According to r2SCAN+rVV10, an inhibitor layer of 3-hexyne (bound by hexyne + H* → C6H11*) on amorphous HfO2 with 6.7 OH/nm² (1.19 nm² cell, 0.8 molecules per nm²) (remark: one patch of a glass that a learned potential made; this layer may not form) has a mean C–O bond distance between adsorbate and surface of 1.35 Å, a mean Q_Bader of a molecule's largest adsorbed fragment of 0.58 e and a supercell dipole moment change from the uninhibited surface, positive when the positive end points to the vacuum of -0.02 e Å.